{"compound": "W3Ge", "space_group": "P4/mmm", "system": "on the lattice of V3Ge", "method": "DFT-r2SCAN", "mean distance to the nearest neighbour [Å]": 2.604, "mean distance from the W site to its 12 nearest neighbours [Å]": 2.676}
{"compound": "ordered Si0.5Ge0.5", "space_group": "Amm2", "system": "+3% shear strain between [100] and [001]", "method": "DFT-HSE06", "mean distance to the nearest neighbour [Å]": 2.385, "shortest distance from Si to its first shell of neighbours [Å]": 2.369, "longest distance from Si to its first shell of neighbours [Å]": 2.422}
{"compound": "Co4Zr3Ge4", "space_group": "Immm", "system": "-2.4% biaxial strain in the (001) plane, other dimensions held", "method": "DFT-r2SCAN", "mean distance to the nearest neighbour [Å]": 2.441, "shortest distance from Ge to its first shell of neighbours [Å]": 2.325, "longest distance from Ge to its first shell of neighbours [Å]": 2.816}
{"compound": "cobalt phosphosulfide", "space_group": "Pmn21", "system": "+2% uniaxial strain along [100], other dimensions held", "method": "DFT-HSE06", "mean distance to the nearest neighbour [Å]": 2.181, "shortest distance from P to its first shell of neighbours [Å]": 2.159, "longest distance from P to its first shell of neighbours [Å]": 2.249}
{"compound": "Cu6MoNb", "space_group": "P4/mmm", "system": "on the lattice of NbMoAl6", "method": "DFT-r2SCAN", "mean distance to the nearest neighbour [Å]": 2.694, "mean distance from the Cu site to its 12 nearest neighbours [Å]": 2.793}
{"compound": "Mg3ZnS3Te", "space_group": "R3m", "system": "on the lattice of Cd3ZnS3Te", "method": "DFT-HSE06", "mean distance to the nearest neighbour [Å]": 2.517, "mean distance from the Mg site to its 4 nearest neighbours [Å]": 2.597}
{"compound": "Zr4Sn3HfN2", "space_group": "Fmmm", "system": "on the lattice of HfTi3Zr4N2", "method": "DFT-r2SCAN", "mean distance to the nearest neighbour [Å]": 2.338, "mean distance from the Sn site to its 2 nearest neighbours [Å]": 2.160}
{"compound": "Zr3Sc", "space_group": "Pmm2", "system": "on the lattice of YZr3", "method": "DFT-r2SCAN", "mean distance to the nearest neighbour [Å]": 3.240, "mean distance from the Sc site to its 12 nearest neighbours [Å]": 3.302}
{"compound": "PtTiS2Se2", "space_group": "C2/m", "system": "on the lattice of SnPtS2Se2", "method": "r2SCAN+rVV10", "mean distance to the nearest neighbour [Å]": 2.482, "mean distance from the Ti site to its 6 nearest neighbours [Å]": 2.556}
{"compound": "Ga5As4Sb", "space_group": "R3m", "system": "on the lattice of In5As4Sb", "method": "DFT-r2SCAN", "mean distance to the nearest neighbour [Å]": 2.644, "mean distance from the Ga site to its 4 nearest neighbours [Å]": 2.686}
{"compound": "Bi2MgTe4", "space_group": "R-3m", "system": "+3.6% shear strain between [0001] and [1-100]", "method": "r2SCAN+D3(BJ)", "mean distance to the nearest neighbour [Å]": 2.978, "shortest distance from Bi to its first shell of neighbours [Å]": 3.016, "longest distance from Bi to its first shell of neighbours [Å]": 3.275}
{"compound": "ordered SnSe0.5S0.25Te0.25", "space_group": "Cmmm", "system": "on the lattice of Pb4Se2STe", "method": "DFT-r2SCAN", "mean distance to the nearest neighbour [Å]": 3.056, "mean distance from the Sn site to its 6 nearest neighbours [Å]": 3.109}
{"compound": "ordered In0.5Al0.5BN2", "space_group": "Pm", "system": "on the lattice of GaAlB2N4", "method": "DFT-r2SCAN", "mean distance to the nearest neighbour [Å]": 1.646, "mean distance from the In site to its 4 nearest neighbours [Å]": 2.014}
{"compound": "Ti3ZrC4", "space_group": "P-6m2", "system": "on the lattice of Hf3ZrC4", "method": "DFT-r2SCAN", "mean distance to the nearest neighbour [Å]": 2.278, "mean distance from the Ti site to its 6 nearest neighbours [Å]": 2.289}
{"compound": "akimotoite (magnesium metasilicate)", "system": "+2.25% shear strain between [11-20] and [0001]", "method": "DFT-HSE06", "mean distance to the nearest neighbour [Å]": 1.805, "shortest distance from Si to its first shell of neighbours [Å]": 1.761, "longest distance from Si to its first shell of neighbours [Å]": 1.832}
{"compound": "3R-CuYO2", "system": "+1.5% shear strain between [11-20] and [1-100]", "method": "DFT-r2SCAN", "mean distance to the nearest neighbour [Å]": 1.931, "shortest distance from Cu to its first shell of neighbours [Å]": 1.817, "longest distance from Cu to its first shell of neighbours [Å]": 1.817}